Simulation summary

IrSi(011) surface step from SiH4* + Cl* to SiH3* + HCl* (terminating layer Si, crystal axes b < a < c); rev-vdW-DF2; Si-H distance in the transition state (breaking bond) 1.96 Å; H-Cl distance in the transition state (forming bond) 1.59 Å; magnitude of the transition state's imaginary frequency (rigid slab) 844 cm-1; net Bader charge on the adsorbate in the transition state -0.30 e; zero-point correction to the forward barrier -0.10 eV
SiHI2(a) → SiI2(a) + H(a) on the Si-terminated (111) face of CoSi2; rev-vdW-DF2; Si-H distance in the transition state (breaking bond) 2.29 Å; magnitude of the transition state's imaginary frequency (rigid slab) 108 cm-1; net Bader charge on the adsorbate in the transition state -0.43 e; zero-point correction to the forward barrier -0.05 eV
scission of chemisorbed SiH2N(CH3)2 into adsorbed SiHN(CH3)2 and adsorbed H on CsCl-type RuSi(110) with Ru/Si termination; rev-vdW-DF2; Si-H distance in the transition state (breaking bond) 3.47 Å; magnitude of the transition state's imaginary frequency (rigid slab) 495 cm-1; net Bader charge on the adsorbate in the transition state -0.09 e; zero-point correction to the forward barrier -0.09 eV
bond scission step SiH2Cl2* → SiHCl2* + H* on the Co/Si-terminated (100) facet of CoSi decorated with Co adatoms at 20.5 nm⁻², A = 1.17 nm²; rev-vdW-DF2 (remark: the saddle is mainly another motion than the bond's breaking; further bonds break past the saddle); Si-H distance in the transition state (breaking bond) 1.50 Å; magnitude of the transition state's imaginary frequency (rigid slab) 23 cm-1; net Bader charge on the adsorbate in the transition state -0.03 e; zero-point correction to the forward barrier -0.02 eV
the reaction SiH(CH3)2* → Si(CH3)2* + H* on Ni(111); rev-vdW-DF2; Si-H distance in the transition state (breaking bond) 1.95 Å; magnitude of the transition state's imaginary frequency (rigid slab) 317 cm-1; net Bader charge on the adsorbate in the transition state 0.35 e
elementary step SiH3OC(CF3)(CHC(CF3)(O))* → SiH2OC(CF3)(CHC(CF3)(O))* + H* over the Cu(111) slab; rev-vdW-DF2 (remark: it probably has a faster way to split); Si-H distance in the transition state (breaking bond) 1.93 Å; magnitude of the transition state's imaginary frequency (rigid slab) 502 cm-1; net Bader charge on the adsorbate in the transition state -0.87 e; zero-point correction to the forward barrier -0.10 eV
H abstraction from adsorbed cyclo[CH(SiH2)CHCHCHCH] giving adsorbed cyclo[CH(SiH)CHCHCHCH] and adsorbed H on Si-terminated C54-TiSi2(111); rev-vdW-DF2; Si-H distance in the transition state (breaking bond) 2.20 Å; magnitude of the transition state's imaginary frequency (rigid slab) 79 cm-1; net Bader charge on the adsorbate in the transition state -0.62 e; zero-point correction to the forward barrier -0.06 eV
formation of cyclo[CH(Si)CHCHCHCH]* and H* from cyclo[CH(SiH)CHCHCHCH]* on the Si termination of PtSi(011) (lattice constants b < a < c); rev-vdW-DF2; Si-H distance in the transition state (breaking bond) 1.81 Å; magnitude of the transition state's imaginary frequency (rigid slab) 673 cm-1; net Bader charge on the adsorbate in the transition state -0.80 e; zero-point correction to the forward barrier -0.10 eV
the reaction SiHCH3* → SiCH3* + H* on Si-terminated ZrSi2(021) (axes c < a < b); rev-vdW-DF2; Si-H distance in the transition state (breaking bond) 2.07 Å; magnitude of the transition state's imaginary frequency (rigid slab) 708 cm-1; net Bader charge on the adsorbate in the transition state -0.38 e; zero-point correction to the forward barrier -0.08 eV
elementary step SiHOC(CH3)(CHC(CH3)(O))* → SiOC(CH3)(CHC(CH3)(O))* + H* over the Rh(211) slab; rev-vdW-DF2; Si-H distance in the transition state (breaking bond) 2.01 Å; magnitude of the transition state's imaginary frequency (rigid slab) 67 cm-1; net Bader charge on the adsorbate in the transition state 0.41 e; zero-point correction to the forward barrier -0.01 eV
the reaction cyclo[C(CH2CH3)(SiH)CHCHCHCH]* → cyclo[C(CH2CH3)(Si)CHCHCHCH]* + H* on Si-terminated NiSi2(111); rev-vdW-DF2; Si-H distance in the transition state (breaking bond) 1.83 Å; magnitude of the transition state's imaginary frequency (rigid slab) 626 cm-1; net Bader charge on the adsorbate in the transition state -0.31 e; zero-point correction to the forward barrier -0.11 eV
SiH4* → SiH3* + H* on the Si-terminated (10-11) surface of hexagonal MoSi2; rev-vdW-DF2 (remark: the saddle is mainly another motion than the bond's breaking); Si-H distance in the transition state (breaking bond) 1.51 Å; magnitude of the transition state's imaginary frequency (rigid slab) 75 cm-1; net Bader charge on the adsorbate in the transition state -0.02 e; zero-point correction to the forward barrier -0.01 eV
Si3H8(a) → SiH3SiHSiH3(a) + H(a) on the Si-terminated (110) face of Mo3Si; rev-vdW-DF2 (remark: it probably has a faster way to split); Si-H distance in the transition state (breaking bond) 2.11 Å; magnitude of the transition state's imaginary frequency (rigid slab) 414 cm-1; net Bader charge on the adsorbate in the transition state -0.54 e; zero-point correction to the forward barrier -0.07 eV
reaction SiH4* + Cl* → SiH3* + HCl* on Ni/Si-terminated NiSi(010) (axes b < a < c); rev-vdW-DF2; Si-H distance in the transition state (breaking bond) 2.77 Å; H-Cl distance in the transition state (forming bond) 1.36 Å; magnitude of the transition state's imaginary frequency (rigid slab) 39 cm-1; net Bader charge on the adsorbate in the transition state -0.02 e; zero-point correction to the forward barrier -0.06 eV
SiH3Cl(a) → SiH2Cl(a) + H(a) on the Si-terminated (10-12) face of TaSi2; rev-vdW-DF2 (remark: it probably has a faster way to split); Si-H distance in the transition state (breaking bond) 2.02 Å; magnitude of the transition state's imaginary frequency (rigid slab) 447 cm-1; net Bader charge on the adsorbate in the transition state -0.71 e; zero-point correction to the forward barrier -0.05 eV
H loss from SiH2Cl* to give SiHCl* and H* on the Si-terminated (210) facet of HfSi (axis convention b < c < a); rev-vdW-DF2; Si-H distance in the transition state (breaking bond) 2.02 Å; magnitude of the transition state's imaginary frequency (rigid slab) 765 cm-1; net Bader charge on the adsorbate in the transition state -0.72 e; zero-point correction to the forward barrier -0.07 eV
the reaction Si2H6* → SiH3SiH2* + H* on Mo(110) precovered with 7.1 F per nm², 1.12 nm² cell; rev-vdW-DF2 (remark: the barrier may be far too high, as the path may not begin at the reactant's lowest pose; the layer rearranges into a higher form than its reference, and a lower one may exist); Si-H distance in the transition state (breaking bond) 2.06 Å; magnitude of the transition state's imaginary frequency (rigid slab) 488 cm-1; net Bader charge on the adsorbate in the transition state -0.64 e; zero-point correction to the forward barrier -0.10 eV
elementary step SiHOC(CF3)(CHC(CF3)(O))* → SiOC(CF3)(CHC(CF3)(O))* + H* over the Ir(211) slab; rev-vdW-DF2 (remark: the saddle has no imaginary mode on a rigid slab; the saddle is mainly another motion than the bond's breaking); Si-H distance in the transition state (breaking bond) 1.52 Å; net Bader charge on the adsorbate in the transition state -0.17 e; zero-point correction to the forward barrier -0.01 eV
H loss from Si3H8* to give SiH3SiHSiH3* and H* on the Si-terminated (210) facet of TiSi (axis convention b < c < a); rev-vdW-DF2 (remark: it probably has a faster way to split); Si-H distance in the transition state (breaking bond) 2.40 Å; magnitude of the transition state's imaginary frequency (rigid slab) 679 cm-1; net Bader charge on the adsorbate in the transition state -1.31 e; zero-point correction to the forward barrier -0.14 eV
SiH2Cl(a) → SiHCl(a) + H(a) on the Si-terminated (10-12) face of NbSi2; rev-vdW-DF2; Si-H distance in the transition state (breaking bond) 2.02 Å; magnitude of the transition state's imaginary frequency (rigid slab) 455 cm-1; net Bader charge on the adsorbate in the transition state -0.61 e; zero-point correction to the forward barrier -0.07 eV
the reaction SiHOH* → SiOH* + H* on W(110); rev-vdW-DF2; Si-H distance in the transition state (breaking bond) 1.99 Å; magnitude of the transition state's imaginary frequency (rigid slab) 477 cm-1; net Bader charge on the adsorbate in the transition state -0.41 e; zero-point correction to the forward barrier -0.06 eV
SiH4(ads) → SiH3(ads) + H(ads) on Ru(0001) at a Si precoverage of 11.8 nm⁻², A = 1.02 nm²; rev-vdW-DF2 (remark: the layer has a lower arrangement that the search missed); Si-H distance in the transition state (breaking bond) 1.62 Å; magnitude of the transition state's imaginary frequency (rigid slab) 215 cm-1; net Bader charge on the adsorbate in the transition state -0.09 e; zero-point correction to the forward barrier -0.06 eV
H transfer from adsorbed SiHOC(CH3)(CHC(CH3)(O)) to the Si-terminated (011) surface of MnP-type RhSi (lattice constants b < a < c) to form SiOC(CH3)(CHC(CH3)(O))* and H*; rev-vdW-DF2; Si-H distance in the transition state (breaking bond) 2.04 Å; magnitude of the transition state's imaginary frequency (rigid slab) 486 cm-1; net Bader charge on the adsorbate in the transition state -0.94 e; zero-point correction to the forward barrier -0.11 eV
formation of SiH3SiH2SiH2* and H* from adsorbed Si3H8 on (010)-oriented ScSi with Sc/Si surface termination (Miller indices for c < a < b); rev-vdW-DF2 (remark: it probably has a faster way to split); Si-H distance in the transition state (breaking bond) 2.19 Å; magnitude of the transition state's imaginary frequency (rigid slab) 206 cm-1; net Bader charge on the adsorbate in the transition state -1.94 e; zero-point correction to the forward barrier -0.07 eV